| crystal | case | method | remark | thermochemical threshold at 0 K [eV] |
|---|---|---|---|---|
| gas-phase dissociative ionization e⁻ + Cu(thd)2 → Cu(thd)⁺ + thd + 2 e⁻ | thd: 2,2,6,6-tetramethyl-3,5-heptanedionato | ωB97M-V//ωB97X-D3(BJ) | not checked against measurements | 10.76 |
| gas-phase dissociative ionization e⁻ + PtHMe(cod) → PtMe(cod) + H⁺ + 2 e⁻ | cod: 1,5-cyclooctadiene | ωB97M-V//ωB97X-D3(BJ) | not checked against measurements | 16.94 |
| reaction CuCl(PF₃)(g) + e⁻ → CuCl(g) + PF₃⁺(g) + 2e⁻ | - | CCSD(T)//ωB97X-D3(BJ) | not checked against measurements | 13.08 |
| gas-phase dissociative ionization e⁻ + V(NHMe)4 → V(NHMe)3 + NHMe⁺ (rearranged) + 2 e⁻ | - | r²SCAN-D4//ωB97X-D3(BJ) | not checked against measurements | 9.44 |
| NiPr₂⁻ formation from TeCl(NiPr₂) by gas-phase DEA with loss of neutral TeCl | - | PBE0-D3(BJ)//ωB97X-D3(BJ) | not checked against measurements | 1.32 |
| the gas-phase dissociative ionization e⁻ + TiF4(CO) → TiF3(CO)⁺ + F + 2 e⁻ | - | CCSD(T)//ωB97X-D3(BJ) | not checked against measurements | 13.72 |
| the gas-phase ion-pair formation e⁻ + Rh(iPr-amd)(C2H4) → Rh(C2H4)⁺ + iPr-amd⁻ + e⁻ | iPr-amd: N,N'-diisopropylacetamidinato | B2GP-PLYP-D3(BJ)//ωB97X-D3(BJ) | not checked against measurements | 8.66 |